r2SCAN meta-GGA predicts that polar orthorhombic (Pca21) ZrO2 with Ba on 6.25% of the cation sites and Nb on 12.5% of the cation sites (zero external stress, random alloy modelled by one Zr26Nb4Ba2O64 SQS) (remark: not checked against measurements) has a ⟨ε_∞⟩ of 5.19.
DFT (PBEsol) predicts that tetragonal P42/nmc HfO2 with Sr and Ta substituting 6.25% and 12.5% of the cations, respectively (zero external stress, random alloy modelled by one Hf26Ta4Sr2O64 SQS) (remark: not checked against measurements; the tetragonal cell is distorted, and is tetragonal only on average) has a ⟨ε_∞⟩ of 5.26.
r²SCAN+rVV10 predicts that polar orthorhombic (Pca21) Hf0.5Zr0.5O2 with Al on 6.25% of the cation sites, Ti on 3.12% of the cation sites and compensating vacancies on 1.56% of the O sites (stress-free, one quasi-random Zr15Hf14Al2TiO63 cell) (remark: not checked against measurements) has a ⟨ε_∞⟩ of 4.84.
r²SCAN+rVV10 gives Al,Cl-codoped t-Hf0.5Zr0.5O2 (P42/nmc) with 6.25% Al on the cation sublattice and 3.12% Cl on the anion sublattice (zero external stress, random alloy modelled by one Hf15Zr15Al2O62Cl2 SQS) (remark: not checked against measurements; the tetragonal cell is distorted, and is tetragonal only on average; the cell is held, and may deform if free) a ⟨ε_∞⟩ of 4.82.
r2SCAN meta-GGA gives polar orthorhombic (Pca21) ZrO2 with Y on 6.25% of the cation sites and Mo on 3.12% of the cation sites (zero external stress, random alloy modelled by one Zr29Y2MoO64 SQS) (remark: not checked against measurements) a ⟨ε_∞⟩ of 5.08.
r2SCAN meta-GGA gives Ba-substituted m-phase Hf0.25Zr0.75O2 (P21/c) with a Ba cation fraction of 3.12% and a compensating O-vacancy fraction of 1.56% (zero external stress, random alloy modelled by one Zr24Hf7BaO63 SQS) (remark: not checked against measurements) a ⟨ε_∞⟩ of 4.77.
r²SCAN+rVV10 gives tetragonal P42/nmc HfO2 with Ca and W substituting 3.12% and 3.12% of the cations, respectively (zero external stress, random alloy modelled by one Hf30CaWO64 SQS) (remark: not checked against measurements; the tetragonal cell is distorted, and is tetragonal only on average) a ⟨ε_∞⟩ of 4.77.
r²SCAN+rVV10 predicts that scandium and vanadium co-doped HfO2, monoclinic P21/c polymorph, 3.12% and 3.12% of cation sites respectively (zero external stress, random alloy modelled by one Hf30ScVO64 SQS) (remark: not checked against measurements) has a ⟨ε_∞⟩ of 4.74.